1. Ru(10-15) with adsorbed CHCO: rev-vdW-DF2 Bader net charge Q_ads -0.87 e, ΔΦ (after minus before adsorption) at one adsorbate per 1.35 nm² 0.01 eV, largest harmonic frequency of the adsorbed species 2949 cm-1
2. Mo(110) with adsorbed MoO2(C2H4)I: rev-vdW-DF2 Bader net charge Q_ads -2.61 e, ΔΦ (after minus before adsorption) at one adsorbate per 1.12 nm² -0.79 eV, largest harmonic frequency of the adsorbed species 2996 cm-1
3. Rh(111) with adsorbed Rh(C2H5)(PF3)2: rev-vdW-DF2 (remark: some starts fell apart, so it may be short-lived) Bader net charge Q_ads 0.06 e, ΔΦ (after minus before adsorption) at one adsorbate per 1.57 nm² -0.15 eV, largest harmonic frequency of the adsorbed species 3006 cm-1
4. SiH3(NEt2) adsorbed on Ir(111), with a quarter layer of O in fcc hollows (2×2), coverage 0.98 per nm², intact: r²SCAN+rVV10 (remark: at best metastable, as a reacted form is lower in r2SCAN+rVV10) sum of the net atomic Bader charges over the adsorbate 0.33 e, ΔΦ -1.30 eV
5. SiHCl3 adsorbed on F-terminated Si(100)-(2×1) with one F per dimer atom, coverage 0.85 per nm², intact: r²SCAN+rVV10 (remark: at best metastable, as a reacted form is lower in r2SCAN+rVV10) sum of the net atomic Bader charges over the adsorbate 0.03 e, adsorption-induced vacuum level shift -0.20 eV
6. clean Si0.5Ge0.5(100)-p(2×2) with buckled dimers and adsorbed HF, coverage 0.82 per nm², intact: r²SCAN+rVV10 (remark: one random arrangement of the alloy) sum of the net atomic Bader charges over the adsorbate -0.06 e, adsorption-induced vacuum level shift -0.03 eV
7. CH3NC(CH2)NCH2 adsorbate on NiSi2(111), Si-terminated: rev-vdW-DF2 Bader net charge Q_ads -1.86 e, ΔΦ (after minus before adsorption) at one adsorbate per 1.15 nm² -0.40 eV, largest harmonic frequency of the adsorbed species 3001 cm-1
8. EtOH adsorbed on bare α-quartz SiO2(0001), closed by siloxane bridges, coverage 0.70 per nm², intact: r²SCAN+rVV10 sum of the net atomic Bader charges over the adsorbate 0.00 e, adsorption-induced vacuum level shift 0.08 eV
9. SiBr4 on the hydroxylated (-111) facet of monoclinic-phase HfO2 bearing both terminal (2.3 nm⁻²) and bridging (2.3 nm⁻²) OH, coverage 0.76 per nm², intact: r²SCAN+rVV10 (remark: partly dissociated, with a bond stretched by over 18%; distant slab atoms move, so it may depend on the cell's size; at best metastable, as a reacted form is lower in r2SCAN+rVV10) sum of the net atomic Bader charges over the adsorbate 0.20 e, adsorption-induced vacuum level shift 0.55 eV
10. CH2CNHCH2(ads) on CoSi(100) with Co/Si termination: rev-vdW-DF2 Bader net charge Q_ads -1.12 e, ΔΦ (after minus before adsorption) at one adsorbate per 1.17 nm² -0.75 eV, largest harmonic frequency of the adsorbed species 3355 cm-1
11. AlH3(NEtMe2) adsorbed on bare Cu(111), coverage 1.14 per nm², intact: r²SCAN+rVV10 (remark: at best metastable, as a reacted form is lower in r2SCAN+rVV10) sum of the net atomic Bader charges over the adsorbate 0.36 e, ΔΦ -1.92 eV